Task: estimate the RPBE//rev-vdW-DF2 result for the surface step BH2OC(CH3)(CHC(CH3)(O))* → BHOC(CH3)(CHC(CH3)(O))* + H* on the Ru(0001) surface (remark: not checked against measurements).
Answer: ΔE_r (each adsorbed species calculated separately) -0.23 eV

Task: estimate the HSE06-D3(BJ)//r²SCAN+rVV10 result for the reaction O-[C3H9Si]* + Ta(NMe2)5 → O-Ta(NMe2)4* + [C3H9Si]NMe2 (Ta(NMe2)5 = pentakis(dimethylamido)tantalum) at a full inhibitor layer of (dimethylamino)trimethylsilane (bound by SiMe3(NMe2) + H* → SiC3H9* + C2H7N; 0.7 per nm²) on methylated amorphous SiO2 (a model of SiOCH), with 2.8 Si-CH3 and 1.4 OH per nm² (1.45 nm² cell) (remark: not checked against measurements; one patch of a glass that a learned potential made; the slab may have a lower form).
Answer: reaction energy from the separated reactants to the adsorbed products -0.70 eV

Task: estimate the r²SCAN+rVV10 result for the etch step *MoF3 + *F → MoF4(g) (the Mo is an adatom, and takes F from the terrace) on Mo(110) with 3.6 F per nm² on its terrace (1.12 nm² cell) (remark: not checked against measurements; the open-shell product is less sure).
Answer: energy change of reaction through to fully separated products 4.39 eV

Q: What does rev-vdW-DF2 give for breakdown of IrO(CH2CHCHCH2) already adsorbed on iridium (111) into IrO* and CH2CHCHCH2* (remark: this method puts whole depositions too far uphill)?
A: The ΔE_r (each adsorbed species calculated separately) is -0.57 eV.

Q: What does r²SCAN+rVV10//rev-vdW-DF2 give for Rh(cyclo-CCH2CH2CHCHCH2CH2CH)* → Rh* + cyclo-CCH2CH2CHCHCH2CH2CH* on Rh(211) (remark: this method puts whole depositions too far uphill; the slab's lower magnetic state isn't used)?
A: The ΔE_r (each adsorbed species calculated separately) is 0.15 eV.

Task: estimate the r²SCAN+rVV10//rev-vdW-DF2 result for the reaction CH3N(CH2)CH2O* + O* → CH3N(CH2)CHO* + OH* on Cu(111) (remark: not checked against measurements).
Answer: ΔE_r (each adsorbed species calculated separately) -0.70 eV

Q: What does optB88-vdW//rev-vdW-DF2 give for the elementary step MoF2* + H* → MoF* + HF* on β-Mo2N(001) with mixed Mo/N termination (remark: this method puts whole depositions too far uphill)?
A: The ΔE_r (each adsorbed species calculated separately) is 1.75 eV.

Q: What does r²SCAN+rVV10 give for the reaction Cl* + Si2H6 → SiH3* + SiH3Cl on Si(100)-(2×1), with one Cl on each dimer atom (1.18 nm² cell) (remark: not checked against measurements)?
A: The reaction energy including product desorption, relative to the separated reactants is -0.30 eV.

Q: What does RPBE//rev-vdW-DF2 give for the NiSi(010) surface step CH2OH(ad) → HCHO(ad) + H(ad) (Ni/Si-terminated, cell edges b < a < c) (remark: not checked against measurements)?
A: The ΔE_r (each adsorbed species calculated separately) is -0.84 eV.

Q: What does r²SCAN+rVV10 give for the reaction Hf(NEtMe)4 → C12H31HfN4* + H* (by C-H scission; Hf(NEtMe)4 = tetrakis(ethylmethylamido)hafnium) at a full inhibitor layer of pyridine (bound by pyridine → C5H4N* + ½ H2; 4.7 per nm²) on bare W(110) (1.48 nm² cell) (remark: not checked against measurements; the inhibitors move aside, over an unknown barrier)?
A: The reaction energy from the separated reactants to the adsorbed products is 0.39 eV.

Q: What does HSE06-D3(BJ)//r²SCAN+rVV10 give for the etch step (*Si)GeH3 + *Si-H → *Si + *Si + GeH4(g) (GeH4 leaving, with a neighbour's H; once the site has reacted with 2 H2) on (100) surface of Si0.5Ge0.5 in the 2×1 reconstruction with one H at each end of every dimer (four-coordinate Ge site, Ge-H = 1.53/1.53/1.54 Å and Ge-Si = 2.39 Å in the initial state, 2.39 Å bond dissociates, 1.22 nm² periodic cell) (remark: r2SCAN+rVV10 missed its lab check on desorption; may include the relief of strain in an etched pit; one random arrangement of the alloy)?
A: The rxn energy (to sep. products) is 2.13 eV and the desorption energy of the gas-phase product is 0.39 eV.

Q: What does rev-vdW-DF2 give for the dissociation of adsorbed RuCl3 into adsorbed RuCl2 and adsorbed Cl on the Ru/Si-terminated (110) surface of CsCl-type RuSi (remark: this method puts whole depositions too far uphill)?
A: The ΔE_r (each adsorbed species calculated separately) is -0.17 eV.

Q: What does ωB97M-V//r²SCAN+rVV10 give for the reaction N-H* + Mo(MeCp)(CO)2(NO) → N-Mo(CO)2(NO)* + MeCpH (Mo(MeCp)(CO)2(NO) = dicarbonyl(methylcyclopentadienyl)(nitrosyl)molybdenum) at a full inhibitor layer of acetylacetone (enol) (bound by Hacac + NH2* → C5H7O2* + NH3; 3.4 per nm²), less one molecule per cell, on a-Si3N4 with 4.3 NH2/nm² and 4.3 NH/nm² (1.16 nm² of surface per supercell) (remark: not checked against measurements; its edge-sharing tetrahedra may be unusually reactive; one patch of a glass that a learned potential made; the slab has a lower form)?
A: The reaction energy from the separated reactants to the adsorbed products is 1.15 eV.

Q: What does r²SCAN+rVV10//rev-vdW-DF2 give for Al(C2H5)3Br* → Al(C2H5)3* + Br* on the Al-terminated Al3Ta(110) surface (remark: this method puts whole depositions too far uphill)?
A: The ΔE_r (each adsorbed species calculated separately) is -0.50 eV.